Simulation summary

Crystal & Space group & Case & Method & Remark & Result \\
\hline
Ge4Si5Sn3 & P1, No. 1 & neutral V_Si (next to 2 Ge, 1 Si and 1 Sn), cell size N_atoms = 24 & GGA-PBEsol & - & density of states within about 0.4 eV of the Fermi energy 0.220 states/eV per atom \\
SrZn2Al5 & Immm & Tl substituting for Al (7-fold site), 1 in 20 & TM & doubtful: it includes the strain energy of another functional's geometry & substitution energy E_sub 0.59 eV \\
AgBaPdSr & F-43m, No. 216 & - & r²SCAN & - & V/N 29.5 Å^3/atom \\
Ga6PAs2Sb3 & P1 & Te substituting for Sb (site 3 of 3), 1 in 6 & HSE & - & theoretical widest band gap in the vicinity of the Fermi level 0.383 eV; theoretical energy gap between occupied and unoccupied states 0.000 eV \\
Hf3Zn3N & Fd-3m & Zr substituting for Hf, 1 in 12 & HISS & - & density of states within about 0.4 eV of the Fermi energy 0.475 states/eV per atom \\
AuPd6Pt & P4/mmm, No. 123 & Ir_Pt, sublattice concentration 1/4 & DFT-LDA & doubtful: it includes the strain energy of another functional's geometry & substitution energy E_sub 0.48 eV \\
(100)-oriented In2Sn5 surface & Immm, No. 71 & slab thickness = 6.7 Å & GGA-PBEsol & - & work function φ 4.09 eV \\
Sc2Se & P-3m1, No. 164 & neutral V_Sc, cell size N_atoms = 27 & r²SCAN & - & density of states within about 0.4 eV of the Fermi energy 0.995 states/eV per atom \\